DFT results

With r2SCAN+D3(BJ), we obtain for MoReSe4 (space group Cm) an electronic density of states near the Fermi level (within about 0.2 eV) of 0.445 states/eV per atom.